Computed values

surface reaction Rh(CH2CHCH2)3(ads) + O(ads) → Rh(CH2CHCH2)2(CH2CHCH)(ads) + OH(ads) on Rh(211) by harmonic transition-state theory on optB88-vdW//rev-vdW-DF2 (remark: the same calculation in rev-vdW-DF2 missed its lab check on barriers) -> log10(kf/s⁻¹) at 200 °C, per site at unit coverages -0.6, log10(kf/s⁻¹) at 300 °C, per site at unit coverages 1.7, log10(kf/s⁻¹) at 400 °C, per site at unit coverages 3.3, common logarithm of the rate constant of the back reaction in s⁻¹ per site, at 300 °C and unit coverages -3.4
ZnCl* + * → Zn* + Cl* on Cu(111), with * a surface site by harmonic transition-state theory on optB88-vdW//rev-vdW-DF2 (remark: the same calculation in rev-vdW-DF2 missed its lab check on barriers) -> log10 of the forward rate constant in s⁻¹ at 200 °C 9.8, log10 of the forward rate constant in s⁻¹ at 300 °C 10.2, log10 of the forward rate constant in s⁻¹ at 400 °C 10.5, common logarithm of the rate constant of the back reaction in s⁻¹ per site, at 300 °C and unit coverages 12.1
dissociation of adsorbed CH3NH into adsorbed CH2NH and H on the Al/Co-terminated CoAl(110) surface by harmonic transition-state theory on optB88-vdW//rev-vdW-DF2 (remark: the same calculation in rev-vdW-DF2 missed its lab check on barriers) -> log10 of the forward rate constant in s⁻¹ at 200 °C 8.0, log10 of the forward rate constant in s⁻¹ at 300 °C 8.8, log10 of the forward rate constant in s⁻¹ at 400 °C 9.4, common logarithm of the rate constant of the back reaction in s⁻¹ per site, at 300 °C and unit coverages 3.9
the reaction CHNH2* → NH2* + CH* on Mo(321) by harmonic transition-state theory on RPBE//rev-vdW-DF2 -> log10 of the forward rate constant in s⁻¹ at 200 °C 7.4, log10 of the forward rate constant in s⁻¹ at 300 °C 8.5, log10 of the forward rate constant in s⁻¹ at 400 °C 9.2, common logarithm of the rate constant of the back reaction in s⁻¹ per site, at 300 °C and unit coverages -6.0
the reaction CH3CO* → CH3* + CO* on Ir(211) by harmonic transition-state theory on rev-vdW-DF2 (remark: this method missed its lab check on barriers) -> log10 of the forward rate constant in s⁻¹ at 200 °C 3.9, log10 of the forward rate constant in s⁻¹ at 300 °C 5.6, log10 of the forward rate constant in s⁻¹ at 400 °C 6.7, common logarithm of the rate constant of the back reaction in s⁻¹ per site, at 300 °C and unit coverages -2.8
the reaction CH3O* → CH3* + O* on Al/Ni-terminated NiAl(110) by harmonic transition-state theory on r2SCAN+rVV10//rev-vdW-DF2 (remark: the same calculation in rev-vdW-DF2 missed its lab check on barriers) -> log10 of the forward rate constant in s⁻¹ at 200 °C -2.8, log10 of the forward rate constant in s⁻¹ at 300 °C 0.0, log10 of the forward rate constant in s⁻¹ at 400 °C 2.0, common logarithm of the rate constant of the back reaction in s⁻¹ per site, at 300 °C and unit coverages -3.8
reaction CH2NH* → CH2* + NH* on Al-terminated γ-TiAl(110) by harmonic transition-state theory on rev-vdW-DF2 (remark: this method missed its lab check on barriers) -> log10 of the forward rate constant in s⁻¹ at 200 °C 7.2, log10 of the forward rate constant in s⁻¹ at 300 °C 8.2, log10 of the forward rate constant in s⁻¹ at 400 °C 9.0, common logarithm of the rate constant of the back reaction in s⁻¹ per site, at 300 °C and unit coverages -5.0, log10 of the reaction probability per gas-surface collision at 300 °C 0.0
Cp_ad → CHCHCHCHCH_ad reaction on the (10-11) face of Ru by harmonic transition-state theory on r2SCAN+rVV10//rev-vdW-DF2 (remark: the same calculation in rev-vdW-DF2 missed its lab check on barriers) -> log10 of the forward rate constant in s⁻¹ at 200 °C 7.2, log10 of the forward rate constant in s⁻¹ at 300 °C 8.2, log10 of the forward rate constant in s⁻¹ at 400 °C 8.9, decadic logarithm of the backward rate coefficient in s⁻¹ at 300 °C 5.8
dissociation step C2H5(a) → CH3(a) + CH2(a) on the Si-terminated (10-11) slab of hexagonal MoSi2 by harmonic transition-state theory on rev-vdW-DF2 (remark: this method missed its lab check on barriers) -> log10 of the forward rate constant in s⁻¹ at 200 °C -8.2, log10 of the forward rate constant in s⁻¹ at 300 °C -4.4, log10 of the forward rate constant in s⁻¹ at 400 °C -1.8, common logarithm of the rate constant of the back reaction in s⁻¹ per site, at 300 °C and unit coverages -6.8
the reaction Ni(CH3N(CH2)CH2CH2N(CH3)CH3)Cl2* → NiCl2* + CH3N(CH2)CH2CH2N(CH3)CH3* on Ni/Si-terminated NiSi(111) by harmonic transition-state theory on RPBE//rev-vdW-DF2 (remark: the barrier may be far too high, as the path may not begin at the reactant's lowest pose; no saddle, as the path falls straight to the products) -> log10 of the forward rate constant in s⁻¹ at 200 °C 8.9, log10 of the forward rate constant in s⁻¹ at 300 °C 9.5, log10 of the forward rate constant in s⁻¹ at 400 °C 9.9, common logarithm of the rate constant of the back reaction in s⁻¹ per site, at 300 °C and unit coverages 9.3
Cl loss from SiClN(C(CH3)(NCH3))(CH3)* to give SiN(C(CH3)(NCH3))(CH3)* + Cl* on the Ru/Si-terminated (110) facet of RuSi (CsCl prototype) by harmonic transition-state theory on optB88-vdW//rev-vdW-DF2 (remark: the same calculation in rev-vdW-DF2 missed its lab check on barriers; the surface itself rearranges) -> log10 of the forward rate constant in s⁻¹ at 200 °C 1.9, log10 of the forward rate constant in s⁻¹ at 300 °C 3.8, log10 of the forward rate constant in s⁻¹ at 400 °C 5.1
the reaction ScI2* + H* → ScI* + HI* on Al/Sc-terminated Al3Sc(111) by harmonic transition-state theory on r2SCAN+rVV10//rev-vdW-DF2 (remark: the same calculation in rev-vdW-DF2 missed its lab check on barriers; no saddle, and the path may rise further) -> log10(kf/s⁻¹) at 200 °C, per site at unit coverages -16.0, log10(kf/s⁻¹) at 300 °C, per site at unit coverages -10.7, log10(kf/s⁻¹) at 400 °C, per site at unit coverages -6.9
the reaction TiCl* → Ti* + Cl* on Al-terminated Al3Ti(110) by harmonic transition-state theory on RPBE//rev-vdW-DF2 -> log10 of the forward rate constant in s⁻¹ at 200 °C 0.6, log10 of the forward rate constant in s⁻¹ at 300 °C 2.7, log10 of the forward rate constant in s⁻¹ at 400 °C 4.1, common logarithm of the rate constant of the back reaction in s⁻¹ per site, at 300 °C and unit coverages 12.2
the reaction Al(N(CH3)2)3Cl* → Al(N(CH3)2)3* + Cl* on Al/Rh-terminated RhAl(110) by harmonic transition-state theory on RPBE//rev-vdW-DF2 -> log10 of the forward rate constant in s⁻¹ at 200 °C 7.4, log10 of the forward rate constant in s⁻¹ at 300 °C 8.5, log10 of the forward rate constant in s⁻¹ at 400 °C 9.4, common logarithm of the rate constant of the back reaction in s⁻¹ per site, at 300 °C and unit coverages 0.8
dissociation of adsorbed Ti(NH)I4 into adsorbed Ti(NH)I3 and I on the N/Ti-terminated TiN(100) surface by harmonic transition-state theory on RPBE//rev-vdW-DF2 (remark: the barrier may be too low, as DFT didn't follow the whole path) -> log10 of the forward rate constant in s⁻¹ at 200 °C 10.5, log10 of the forward rate constant in s⁻¹ at 300 °C 10.9, log10 of the forward rate constant in s⁻¹ at 400 °C 11.1, common logarithm of the rate constant of the back reaction in s⁻¹ per site, at 300 °C and unit coverages 1.3
WCl5(a) + AlH2(a) → WCl4(a) + AlH2Cl(a) on a W(110) surface by harmonic transition-state theory on rev-vdW-DF2 (remark: this method missed its lab check on barriers; the barrier may be far too high, as the path may not begin at the reactant's lowest pose; only an estimate, as no saddle converged) -> log10(kf/s⁻¹) at 200 °C, per site at unit coverages 5.9, log10(kf/s⁻¹) at 300 °C, per site at unit coverages 7.2, log10(kf/s⁻¹) at 400 °C, per site at unit coverages 8.0, common logarithm of the rate constant of the back reaction in s⁻¹ per site, at 300 °C and unit coverages -0.6
Ta(N(CH3)2)5 → Ta(N(CH3)2)4 + N(CH3)2 (all species adsorbed, TaSi2(10-12), Si termination) by harmonic transition-state theory on rev-vdW-DF2 (remark: this method missed its lab check on barriers) -> log10 of the forward rate constant in s⁻¹ at 200 °C 4.6, log10 of the forward rate constant in s⁻¹ at 300 °C 5.5, log10 of the forward rate constant in s⁻¹ at 400 °C 6.2, common logarithm of the rate constant of the back reaction in s⁻¹ per site, at 300 °C and unit coverages -7.8, log10 of the reaction probability per gas-surface collision at 300 °C -4.7
the reaction SiH3Cl* → SiH3* + Cl* on Si-terminated NiSi2(111) precovered with 3.3 (EtCp) per nm², 1.54 nm² cell by harmonic transition-state theory on optB88-vdW//rev-vdW-DF2 (remark: the same calculation in rev-vdW-DF2 missed its lab check on clean surfaces' barriers; the layer has a lower arrangement that the search missed; the barrier may be too high, as the path starts above the reactants' lowest state; the surface itself rearranges; the search may have missed a lower arrangement of the layer) -> log10 of the forward rate constant in s⁻¹ at 200 °C -3.7, log10 of the forward rate constant in s⁻¹ at 300 °C -1.1, log10 of the forward rate constant in s⁻¹ at 400 °C 0.8, log10 of the reactive uptake coefficient at 300 °C, excluding site blocking by the layer -13.0
reaction NH* + O* → OH* + N* on Al/Ir-terminated IrAl(110) by harmonic transition-state theory on optB88-vdW//rev-vdW-DF2 (remark: the same calculation in rev-vdW-DF2 missed its lab check on barriers) -> log10(kf/s⁻¹) at 200 °C, per site at unit coverages -3.9, log10(kf/s⁻¹) at 300 °C, per site at unit coverages -1.0, log10(kf/s⁻¹) at 400 °C, per site at unit coverages 1.1, common logarithm of the rate constant of the back reaction in s⁻¹ per site, at 300 °C and unit coverages 5.8
surface reaction SiH2I(a) → SiHI(a) + H(a) on the Si termination of TiSi(210) (unit cell axes b < c < a) by harmonic transition-state theory on RPBE//rev-vdW-DF2 -> log10 of the forward rate constant in s⁻¹ at 200 °C 8.9, log10 of the forward rate constant in s⁻¹ at 300 °C 9.6, log10 of the forward rate constant in s⁻¹ at 400 °C 10.1, common logarithm of the rate constant of the back reaction in s⁻¹ per site, at 300 °C and unit coverages 11.1
reaction W((CH3)3CN)(N(CH3)2)2* → W(N(CH3)2)2* + (CH3)3CN* on Si-terminated tetragonal WSi2(112) by harmonic transition-state theory on RPBE//rev-vdW-DF2 -> log10 of the forward rate constant in s⁻¹ at 200 °C -1.0, log10 of the forward rate constant in s⁻¹ at 300 °C 1.5, log10 of the forward rate constant in s⁻¹ at 400 °C 3.2, common logarithm of the rate constant of the back reaction in s⁻¹ per site, at 300 °C and unit coverages 0.8